DFT results

DFT-r2SCAN run on Ta2MnOs [Fm-3m, no. 225] finished: density = 16.55 g/cm³, ΔE vs. competing phases = 44 meV per atom, cohesive energy per atom = 7.07 eV/atom, electronic density of states at the Fermi level N(EF) = 0.62 per eV per atom
DFT-r2SCAN run on La3AgSn3 [C2/m, no. 12] finished: density = 7.02 g/cm³, ΔE vs. competing phases = 27 meV per atom, cohesive energy per atom = 4.28 eV/atom, electronic density of states at the Fermi level N(EF) = 0.46 per eV per atom